First-principles data

1. MoW₃Te₈, 2D form: PET-OMat-S (machine-learned potential) E_mix (reference: MoTe₂ and WTe₂ sheets of the same type) -0.734 meV per atom
2. Mo₃WTe₈, 2D form: Stillinger-Weber (force field) (remark: doubtful: the cell and its end members may not have kept one structure) E_mix (reference: MoTe₂ and WTe₂ sheets of the same type) 0.001 meV per atom
3. Mo₂WTe₆, 2D form: MACE-MPA-0+D3(BJ) (machine-learned potential) (remark: doubtful: the cell and its end members may not have kept one structure) E_mix (reference: MoTe₂ and WTe₂ sheets of the same type) 5.738 meV per atom